Calculated properties

[r²SCAN+U] Ir2CoNiO6 in P2/m: magnetization M = 0.00 Bohr magnetons per atom
[r²SCAN+rVV10] TiHf2N4 in Cmc2_1: E_form = -1.86 eV atom⁻¹